| Compound | Symmetry | Case | Theory | Remark | Result |
|---|---|---|---|---|---|
| GeSi<sub>2</sub>O<sub>6</sub> | C2, #5 | +2.4% uniaxial strain along [100], other dimensions held | DFT (PBEsol) | doubtful | harmonic average of the effective mass of holes over crystal directions 3.170 mₑ |
| ordered CsI<sub>0.5</sub>Br<sub>0.5</sub> | Fm-3m, #225 | - | HSE06@PBE | - | theoretical minimum direct energy gap 5.328 eV |
| MoTiCN | Pm | - | DFT (r2SCAN) | - | mean bond length between the Mo site and its 6 nearest neighbours 2.199 Å |
| V4TaC5 | I4/mmm | - | DFT (LDA) | - | theoretical bandgap energy 0.00 eV |
| Pb<sub>3</sub>Ga<sub>5</sub> | C222, #21 | - | DFT (r2SCAN) | - | average DOS within approximately ±0.2 eV of the Fermi level 0.416 states/eV per atom |
| CoAl<sub>2</sub> | P-3m1, #164 | - | DFT (PBEsol) | - | net spin moment 0.13 μ_B/atom |
| ordered In<sub>0.5</sub>Ga<sub>0.5</sub>S | Pmn2<sub>1</sub>, #31 | on the lattice of InGaSe2 | DFT (PBEsol) | - | average nearest-neighbour interatomic distance 2.420 Å; mean bond length between the S site and its 3 nearest neighbours 2.485 Å |
| BiSbSTe2 | R3m | +1% biaxial strain in the (0001) plane | DFT (LDA) | - | volume per atom 28.9 Å3/atom |
| TiWTa2 | C2/m | C2/m order with 67% unlike pairs | DFT (PBEsol) | - | density 14.74 g/cm3; average nearest-neighbour interatomic distance 2.789 Å; length of lattice vector a 6.434 Å; unit cell dimension b 9.118 Å; length of lattice vector c 5.578 Å; interaxial angle β in the conventional cell 125.2 degrees |
| MoSb | P6<sub>3</sub>/mmc, #194 | - | DFT (LDA) | doubtful | mean Fermi velocity ⟨v<sub>F</sub>⟩ 3.522 10⁵ m/s |
| SnGeSi<sub>2</sub>O<sub>8</sub> | Immm, #71 | +2% uniaxial strain along [100] | DFT (r2SCAN) | - | largest Ge–ligand distance in the first coordination shell 1.985 Å; mean transverse strain ε<sub>trans</sub> -0.612 % |
| RbKMg<sub>2</sub>F<sub>6</sub> | P4/mmm, #123 | - | DFT (PBEsol) | doubtful | harmonic average of the effective mass of holes over crystal directions 2.475 mₑ |
| TaSnS<sub>2</sub>Se<sub>2</sub> | - | nanosheet, -0.8% biaxial strain in its plane | DFT (LDA) | - | work function 5.48 eV |
| In3Al2Sb5 | Imm2 | - | DFT (r2SCAN) | - | theoretical bandgap energy 0.74 eV |
| Ga<sub>3</sub>PAs<sub>2</sub> | P3m1, #156 | - | DFT (LDA) | - | volume per atom 21.5 Å3/atom |
| SrMgS<sub>2</sub> | P4/mmm, #123 | - | DFT (r2SCAN) | - | volume per atom 23.3 Å3/atom |